Calculated properties

## tausonite (STO), Zn_i center
DD-RSH-CAM + a hydrogenic model with r2SCAN's band mass results
remark: a lower state may be missing; this method missed its lab check
transition level above valence band (+2/+1): 4.27 eV
transition level below conduction band (+2/+1): 0.00 eV
transition level above valence band (+1/0): 4.27 eV
transition level below conduction band (+1/0): 0.00 eV

## wurtzite BeO (P63mc), interstitial Li
HSE results
remark: a lower state may be missing; the host's gap may be too narrow; this method missed its lab check
transition level above valence band (+1/0): 8.53 eV
transition level below conduction band (+1/0): 1.04 eV

## cubic indium(III) oxide, O_i center, energetically preferred configuration in each charge state
r²SCAN results
remark: one charge would lose its carrier to a band; not checked against measurements
transition level above valence band (+2/+1): -0.26 eV
pressure coefficient of the transition level's height above the valence band (+2/+1): -14 meV/GPa
pressure coefficient of the transition level's depth below the conduction band (+2/+1): 48 meV/GPa

## monoclinic hafnia, B_O center, 4e site, 3 Hf + 1 O neighbors, mean distance 2.19 Å
r2SCAN with HSE06 band edges results
remark: a charge may not be stable; the host's gap may be too narrow
transition level above valence band (-2/-3): 4.72 eV
transition level below conduction band (-2/-3): 0.97 eV